DFT results

Within r2SCAN meta-GGA, MnFe4NiAl4 (space group R3m) is found to have a volume per atom of 12.5 Å³/atom.